{"compound": "amorphous In-Ga-Zn-O (In:Ga:Zn = 1:3:6)", "system": "Zn atom (bonded to 5 O at 2.01 to 2.36 Å), non-defective cell, melt-quench realization 5", "method": "r2SCAN with semicore states", "remark": "such values missed their lab check; a learned potential made the glass", "⁶⁷Zn quadrupole coupling C_Q (eQV_zz/h) [MHz]": 16.9}
{"compound": "a-In-Zn-O (cation ratio In:Zn = 1:5)", "system": "Zn atom (bonded to 4 O at 1.92 to 2.11 Å), non-defective cell, melt-quench realization 4", "method": "LAK on r2SCAN geometries", "remark": "such values missed their lab check; a learned potential made the glass; the sign means little, as η is near 1", "⁶⁷Zn quadrupole coupling C_Q (eQV_zz/h) [MHz]": 20.9}
{"compound": "a-Ga-Zn-O (cation ratio Ga:Zn = 1:5)", "system": "Zn atom (bonded to 4 O at 1.91 to 2.02 Å), non-defective cell, melt-quench realization 5", "method": "LAK on r2SCAN geometries", "remark": "such values missed their lab check; a learned potential made the glass; the sign means little, as η is near 1", "⁶⁷Zn quadrupole coupling C_Q (eQV_zz/h) [MHz]": -22.2}
{"compound": "a-Ga-Zn-O (cation ratio Ga:Zn = 1:2)", "system": "Zn atom (bonded to 4 O; to 3 O without the defect; 3.23 Å from the defect) at interstitial H (charge -1; as a hydroxyl; nearest metals Zn at 2.4 Å, Zn at 2.5 Å, Zn at 2.6 Å, Zn at 2.6 Å and Ga at 3.2 Å)", "method": "r2SCAN meta-GGA", "remark": "such values missed their lab check; a learned potential made the glass; metals trap two of the electrons, and in HSE06 such forms are almost never as stable as charge +1; includes a lasting rearrangement of the glass", "⁶⁷Zn quadrupole coupling C_Q (eQV_zz/h) [MHz]": 38.3, "quadrupole asymmetry parameter η": 0.20}